Simulation summary

With r²SCAN shifted to the HSE06 gap, we obtain for FrTlCuF6 in Imma a refractive index extrapolated to infinite wavelength of 1.59, a high-frequency dielectric constant of 2.53, a refractive index at 589 nm of 1.62, a long-wavelength birefringence of 0.056, a double refraction for 589 nm light of 0.054 and a Vd of 24.
With r²SCAN+rVV10 shifted to the HSE06 gap, we obtain for Rb2TlRuCl6 in I4/m a refractive index extrapolated to infinite wavelength of 1.93, a high-frequency dielectric constant of 3.71, a refractive index at 589 nm of 2.04, a long-wavelength birefringence of 0.032, a double refraction for 589 nm light of 0.031 and a photon energy hν at the 1 per micron onset of direct absorption of 3.09 eV.
With r²SCAN+rVV10 shifted to the HSE06 gap, we obtain for C12H6CdF2N2O4 in C2/c a refractive index extrapolated to infinite wavelength of 1.76, a high-frequency dielectric constant of 3.11, a refractive index at 589 nm of 1.80, a long-wavelength birefringence of 0.314, a double refraction for 589 nm light of 0.348 and a Vd of 28.
Calculations on RhAs2O6 in C2/m with r²SCAN shifted to the HSE06 gap yield a refractive index extrapolated to infinite wavelength of 2.17, a high-frequency dielectric constant of 4.71, a refractive index at 589 nm of 2.27, a long-wavelength birefringence of 0.102, a double refraction for 589 nm light of 0.142 and a photon energy hν at the 1 per micron onset of direct absorption of 2.66 eV.